First-principles data

GGA-PBEsol predicts that Bi substituting for In in In2AlTe4 (I-42m) (1 in 8) has a substitutional energy of 0.61 eV. GGA-PBEsol predicts that the (10-10) surface of Sc4Rh2NiGa (R-3m) (6.5 Å film) has a surface energy σ of 1.69 J/m2. r²SCAN gives the point defect Nb(Hf) in TaTiHf2N (#123) (1 in every 12 substituted) a substitutional energy of 0.30 eV. r2SCAN-L gives a thin film exposing the (110) face of GaZnMg4 (thickness ≈ 12 Å, Si substituted for the outermost Ga) (remark: doubtful) a density of states within about 0.2 eV of the Fermi energy of 0.347 states/eV per atom. BEEF-vdW gives Ga3CuFe2 (#123) a computed Eg of 0.00 eV. HSE predicts that the neutral point defect V(Hf) in Pt7Hf (#12) (32-atom host supercell) has a density of states within about 0.4 eV of the Fermi energy of 0.652 states/eV per atom. GGA-PBEsol predicts that the (101) surface of Nb5Ga3 (I4/mcm) (9.0 Å film) has a density of states within about 0.2 eV of the Fermi energy of 0.902 states/eV per atom. r²SCAN gives the neutral point defect V(Cu) in Cu2AgAu (#123) (32-atom host supercell) a density of states within about 0.4 eV of the Fermi energy of 0.267 states/eV per atom. DFT-LDA predicts that Re2Hf13Te10 (#12) (middle dopant pair) has a density of states within about 0.4 eV of the Fermi energy of 0.478 states/eV per atom. GGA-PBEsol predicts that the point defect P(S) (site 3 of 3) in ZnHg5S3Se3 (#156) (1 in every 9 substituted) has a substitutional energy of 1.44 eV. MS2 predicts that the (110) surface of Cd2OS (I-42d) (7.7 Å film) (remark: doubtful: it includes the strain energy of another functional's geometry) has a surface energy σ of 0.57 J/m2. r²SCAN gives the neutral point defect Mg(Hf) in Al2HfMg (#123) (32-atom host supercell) a mean radial displacement of the defect's first coordination shell (positive outward) of 0.005 Å and a maximum change in position of a host atom of 0.053 Å.